Calculated properties

compound & case & method & remark & result \\
\hline
amorphous SiO2 with 4.1 F per nm² & etch step (*O)2SiF2 + HF(g) + HF(g) → (*O)SiF3 + *OH + HF(g) (HF breaking the Si-O back bond, with a second HF as the proton's relay; once the site has reacted with 1 HF), at the Si that starts bonded to F at 1.56, F at 1.57, O at 1.60 and O at 1.60 Å, whose 1.60 Å bond breaks, 1.45 nm² cell & RPBE//r2SCAN+rVV10 & r2SCAN+rVV10 missed its lab check on barriers; a higher saddle may lie on the way; one patch of a glass that a learned potential made; one site of one small amorphous model; the surface is metastable, as it has a lower form & E_a (from the adsorbed state) 0.97 eV; transition-state energy relative to the separated reactants 0.97 eV; transition-state energy relative to the adsorbed products 1.46 eV \\
fluorine-passivated α-Al₂O₃(0001) with 15.3 fluorine atoms per nm² & ligand transfer F* + SiCl(CH3)3 → Cl* + SiF(CH3)3, which hands Cl to a top Al atom (originally bonded to 3 O and 3 F), simulation cell with a 1.37 nm² cross-section parallel to the surface & rev-vdW-DF2//r2SCAN+rVV10 & r2SCAN+rVV10 missed its lab check on barriers; a lower path may exist; a surface atom is also pulled from its site & E_a from the adsorbed state 2.48 eV; transition-state energy relative to the separated reactants 2.19 eV; reverse barrier from an intermediate 2.46 eV; effective barrier including desorption, defined as the largest rise from any state to a later state 2.48 eV \\
β-Si₃N₄(0001) bearing 6.0 NH₂ groups and 6.0 NH groups per nm² & reaction N-H* + Sb(OEt)3 → N-Sb(OEt)2* + EtOH (first ligand exchange), cell cross-section 1.50 nm² parallel to the surface & ωB97M-V//r2SCAN+rVV10 & r2SCAN+rVV10 missed its lab check on barriers & E_a from the adsorbed state 0.98 eV; transition-state energy relative to the separated reactants -0.09 eV; barrier for the back reaction of the adsorbed products 0.86 eV; energetic span of the reaction path, desorption included (largest rise from any state to a later one) 0.98 eV \\
fluorinated (111) facet of bixbyite Y₂O₃ carrying 3.1 F per square nanometre & ligand transfer F* + SiCl2(CH3)2 → Cl* + SiFCl(CH3)2, which hands Cl to a top Y atom (originally bonded to 3 O and 3 F), simulation cell with a 1.94 nm² cross-section parallel to the surface & RPBE//r2SCAN+rVV10 & r2SCAN+rVV10 missed its lab check on barriers; the reagent may bind far more strongly at the surface's O & E_a from the adsorbed state 1.48 eV; effective barrier including desorption, defined as the largest rise from any state to a later state 1.51 eV \\
hydroxylated m-HfO₂(1̄11) (2.3 terminal OH nm⁻², 2.3 bridging OH nm⁻²) & reaction O-H* + W(NtBu)2(NMe2)2 → O-W(NtBu)2(NMe2)* + HNMe2 (first ligand exchange), cell cross-section 1.31 nm² parallel to the surface & rev-vdW-DF2//r2SCAN+rVV10 & r2SCAN+rVV10 missed its lab check on barriers; a lower path may exist & E_a from the adsorbed state 0.10 eV; transition-state energy relative to the separated reactants -1.32 eV; barrier for the back reaction of the adsorbed products 0.01 eV \\
Si(100)-(2×1), with one NH2 and one H on each dimer, and every NH2 on the same side of the row & etch step (*Si)2(*SiH)Si(NH2) + HF(g) + H2O(g) → (*Si)2SiF(NH2) + *SiH2 + H2O(g) (HF breaking the Si-Si dimer bond, with H2O as the proton's relay), 1.18 nm² cell & RPBE//r2SCAN+rVV10 & r2SCAN+rVV10 missed its lab check on barriers & E_a (from the adsorbed state) 2.11 eV \\
Ge(111) with a full layer of H, one on each top Ge atom & etch step (*Ge)GeH2F + H(g) → *Ge• + GeH3F(g) (H• breaking the last Ge-Ge back bond), simulation cell with a 1.25 nm² cross-section parallel to the surface & rev-vdW-DF2//r2SCAN+rVV10 & r2SCAN+rVV10 missed its lab check on barriers; semilocal DFT tends to lower or remove radicals' barriers & E_a from the adsorbed state 0.00 eV; transition-state energy relative to the separated reactants -0.04 eV; E_TS − E_products(ads) 1.33 eV; effective barrier including desorption, defined as the largest rise from any state to a later state 0.21 eV \\
α-AlF3(01-12) with one added AlF3 unit & ligand transfer F* + Ga(NMe2)3 → NMe2* + GaF(NMe2)2, which hands NMe2 to the added Al atom (originally bonded to 5 F), 1.92 nm² cell & ωB97M-V//r2SCAN+rVV10 & r2SCAN+rVV10 missed its lab check on barriers; a higher saddle may lie on the way; the saddle may be that of another motion & E_a from the adsorbed state 1.63 eV; transition-state energy relative to the separated reactants -0.71 eV; E_TS − E_products(ads) 1.53 eV \\
Si₀.₅Ge₀.₅(100)-2×1 capped with one F per dimer atom & etch step (*Ge)(*GeF)(*Si)SiF + F(g) → (*Ge)(*GeF)SiF2 + *Si• (F• breaking the Si-Si back bond), Si site with initial d(Si–F) = 1.59 Å, d(Si–Si) = 2.36 Å, d(Si–Ge) = 2.39, 2.47 Å, 1.22 nm² supercell & rev-vdW-DF2//r2SCAN+rVV10 & r2SCAN+rVV10 missed its lab check on barriers; a barrierless path may exist; its electronic state is in doubt; one random arrangement of the alloy; semilocal DFT tends to lower or remove radicals' barriers; the etchant has already bound at the start; the saddle may be that of another motion & barrier height measured from the initial state of the reaction path 0.25 eV; transition-state energy relative to the separated reactants -3.19 eV \\
otherwise clean Ge(111)-2×2 with adatoms & reaction I* + H* → HI(g) (recombinative desorption) at an adatom and the nearest rest atom (Ge-I and Sn-H), 1.66 nm² cell & HSE06-D3(BJ)//r2SCAN+rVV10 & r2SCAN+rVV10 missed its lab check on barriers; the saddle may be that of another motion & E_a 1.07 eV; barrier for the back reaction of the adsorbed products 0.09 eV; energetic span of the reaction path, desorption included (largest rise from any state to a later one) 1.45 eV \\
fluorinated anatase TiO₂ (001) surface bearing 4.7 terminal F/nm² & etch step *TiF + HF(g) → *TiF-F + H (on 1 O) (HF splitting its H-F bond), simulation cell with a 1.28 nm² cross-section parallel to the surface & r2SCAN+rVV10 & not checked against measurements; a higher saddle may lie on the way; the saddle covers only a later part of the step & E_a from the adsorbed state 0.36 eV; transition-state energy relative to the separated reactants -0.30 eV; E_a,overall (largest rise from any state to a later one) 0.36 eV \\
hydrogen-covered GaN(0001̄) & reaction SiH2Cl2(g) + H* → SiH2Cl* + HCl(g) (exchange with a surface group; the molecule's Cl atom bonds to the surface group's H atom, and the rest of the molecule stays on the surface) at a surface N atom, H on 3 of every 4 surface atoms, 1.05 nm² slab cell & RPBE//r2SCAN+rVV10 & not checked against measurements; the products lie above the transition state; the saddle covers only part of the step & E_a from the adsorbed state 0.10 eV; transition-state energy relative to the separated reactants -0.41 eV; energetic span of the reaction path, desorption included (largest rise from any state to a later one) 1.32 eV \\
hydrogen-covered AlN(0001̄) & reaction Mg(C5H5)2(g) + H* → MgC5H5* + C5H6(g) (exchange with a surface group; the molecule's C atom bonds to the surface group's H atom, and the rest of the molecule stays on the surface) at a surface N atom, H on 3 of every 4 surface atoms, 1.00 nm² slab cell & HSE06-D3(BJ)//r2SCAN+rVV10 & not checked against measurements; crowded by its periodic images & E_a from the adsorbed state 1.43 eV; transition-state energy relative to the separated reactants 0.11 eV; barrier for the back reaction of the adsorbed products 1.14 eV \\
InSb(110) surface without adsorbates & reaction Ga(C2H5)3(g) → Ga(C2H5)2* + C2H5* (dissociative adsorption; Ga(C2H5)2 goes to the Sb atom and C2H5 to the In atom) at two bonded surface atoms (bare In and bare Sb), cell cross-section 1.80 nm² parallel to the surface & HSE06-D3(BJ)//r2SCAN+rVV10 & r2SCAN+rVV10 missed its lab check on barriers & E_a from the adsorbed state 0.27 eV; transition-state energy relative to the separated reactants -0.82 eV; reverse barrier height E_b,rev 0.51 eV; E_a,overall (largest energy increase from any state to a later one) 0.27 eV \\
LiF(100) surface & ligand transfer F* + B(NMe2)3 → NMe2* + BF(NMe2)2, which hands NMe2 to a top Li atom (originally bonded to 5 F), simulation cell with a 1.18 nm² cross-section parallel to the surface & rev-vdW-DF2//r2SCAN+rVV10 & r2SCAN+rVV10 missed its lab check on barriers; a lower path may exist; a surface atom is also pulled from its site; the saddle may be that of another motion & E_a from the adsorbed state 2.83 eV; transition-state energy relative to the separated reactants 2.40 eV; E_TS − E_products(ads) 0.10 eV \\
GaN(101̄0), clean except for one In in the nearest like top site not bonded to the site & reaction CH3* + H* → CH4(g) (recombinative desorption) at two bonded surface atoms (Ga-CH3 and N-H), cell cross-section 1.32 nm² parallel to the surface & rev-vdW-DF2//r2SCAN+rVV10 & r2SCAN+rVV10 missed its lab check on barriers & E_a 2.33 eV; barrier for the back reaction of the adsorbed products 1.05 eV \\
GeS₂ in non-crystalline form & reaction S-S + HCl → S-Cl + H-S of one molecule with one S-S bond, for the bond that gave the lowest TS in the search & PBE0-D3(BJ) on r2SCAN+rVV10 geometries & barely checked against measurements; a learned potential made the glass; probably about 0.2 eV too low, to judge by coupled cluster on molecules; the molecule may have easier ways to react; a higher saddle may lie on the way & E_act with respect to the molecule's most favorable state next to the bond 1.41 eV \\
fluorinated wurtzite ZnO(10-10), with 11.9 F per nm² & ligand transfer F* + SiBr(CH3)3 → Br* + SiF(CH3)3, which hands Br to a top Zn atom (originally bonded to 4 F and 1 O), 1.34 nm² cell & rev-vdW-DF2//r2SCAN+rVV10 & r2SCAN+rVV10 missed its lab check on barriers; the barrier may be largely the molecule's release from another site; the surface is metastable, as it has a lower form & E_a from the adsorbed state 0.71 eV; transition-state energy relative to the separated reactants 0.02 eV; E_TS − E_products(ads) 1.06 eV \\
Re(0001) bearing 5.7 terrace Cl per nm² & etch step *ReO3 + *Cl → ReO3Cl(g) (the Re is an adatom, and takes Cl from the terrace), simulation cell with a 1.05 nm² cross-section parallel to the surface & RPBE//r2SCAN+rVV10 & not checked against measurements; a higher saddle may lie on the way & E_a 1.33 eV; E_TS − E_products(ads) 0.64 eV; effective barrier including desorption, defined as the largest rise from any state to a later state 1.64 eV \\
Ta₂O₅ in non-crystalline form & reaction Ta-O + H2S → Ta-SH + H-O of one molecule with one Ta-O bond, for one 1.84 Å Ta–O bond chosen for its low-energy transition state, attacked Ta coordinated by 6 O, leaving O by 2 Ta, Ta–O–Ta angle 141° & PBE0-D3(BJ) on r2SCAN+rVV10 geometries & barely checked against measurements; a learned potential made the glass; other bonds change too; probably about 0.2 eV too low, to judge by coupled cluster on molecules; the search is unsure in glasses with a metal; includes the molecule's move from another atom, where it may react more easily; the attacked bond doesn't fully break; a higher saddle may lie on the way & E_act with respect to the molecule's most favorable state next to the bond 0.72 eV \\
SnF₄(001) surface & ligand transfer F* + BCl3 → Cl* + BFCl2, which hands Cl to a top Sn atom (originally bonded to 6 F; already with 1 Cl in place of as many F), simulation cell with a 1.65 nm² cross-section parallel to the surface & r2SCAN+rVV10 & this method missed its lab check on barriers & E_a from the adsorbed state 0.78 eV; transition-state energy relative to the separated reactants 0.49 eV; E_TS − E_products(ads) 0.13 eV \\